Simulation summary

cubic BP | HSE06 with spin–orbit coupling | intrinsic electron or hole concentration at 900 K 6.2e+14 per cm³
tetragonal WO3 (P-421m) | r²SCAN with spin–orbit coupling | Seebeck coefficient Sa of the undoped material at 900 K -599 uV/K | Seebeck coefficient along c at zero doping and T = 900 K 870 uV/K